First-principles data

bare monoclinic ZrO2(-111), I atom (bonded to Hf, and to 2 Zr of the surface) of intact adsorbed HfI4, coverage 0.75 per nm² | PBEsol ΔSCF on r2SCAN+rVV10 geometries (remark: not checked against measurements) | I 3d5/2 binding energy minus that of I bonded to Hf in gaseous HfI4 -1.79 eV